First-principles data

Q: What does DFT (r2SCAN) give for monoclinic FeRuRh8Ni2 in Cm, No. 8?
A: The density is 11.45 g/cm³, the mean distance to the closest neighbouring atom is 2.617 Å, the unit cell dimension a is 5.361 Å, the lattice parameter b is 8.544 Å, the unit-cell parameter c is 7.077 Å and the lattice angle β of the conventional cell is 100.9 degrees.

As measured, undoped ZnSnO3 (R3c) has a band gap of 3.4 eV.
Q: What does DD-RSH-CAM give for Ge substituting for O in LiNbO3-type ZnSnO3 in R3c (1 in 24)?
A: The calculated widest gap in the density of states around E_F is 2.094 eV and the calculated occupied-unoccupied gap is 1.898 eV.

Task: estimate the BEEF-vdW result for Sc substituting for Fe in FeSi2 in P4/mmm (1 in 8) (remark: doubtful).
Answer: substitution energy E_sub 2.6 eV

Task: estimate the r2SCAN+rVV10 result for the (010) surface of monoclinic Cd3ZnSe3Te in Cm, No. 8 (10.7 Å film).
Answer: valence band maximum below the vacuum level 5.9 eV

Task: estimate the r2SCAN+D3(BJ)-ATM result for the (11-20) surface of hexagonal ScSH in P-6m2, No. 187 (8.7 Å film).
Answer: calculated E_g (direct) 1.863 eV

Q: What does rVV10 give for monoclinic ZrSn4S2Se8 in Cm, No. 8?
A: The formation enthalpy is -0.5 eV atom⁻¹.

Q: What does MACE-MPA-0 (machine-learned potential) give for orthorhombic Zr2CoPt in Pmc21, No. 26?
A: The incompressibility is 144 GPa.

Task: estimate the DFT (r2SCAN) result for tetragonal ScHfSb in P4/nmm, No. 129.
Answer: average DOS within approximately ±0.4 eV of the Fermi level 0.746 states/eV per atom

Q: What does DFT (PBEsol) give for orthorhombic Ca4CuAg3Co2O4S4 in C222, No. 21?
A: The spin polarization near the Fermi level is -74.31 %.

Task: estimate the DFT (r2SCAN) result for monoclinic barium carbide (BaC2) in C2/c, No. 15.
Answer: unit cell dimension a 7.568 Å, lattice parameter b 4.778 Å, unit-cell parameter c 8.187 Å and lattice angle β of the conventional cell 108.7 degrees

Q: What does DFT (PBEsol) give for triclinic Hf3ZrNb2V2N8 in P1, No. 1?
A: The formation enthalpy is -1.5 eV atom⁻¹.

Q: What does TPSS give for hafnium at the titanium position in tetragonal TiIr2In in I4/mmm, No. 139 (20% Hf)?
A: The average DOS within approximately ±0.4 eV of the Fermi level is 0.298 states/eV per atom.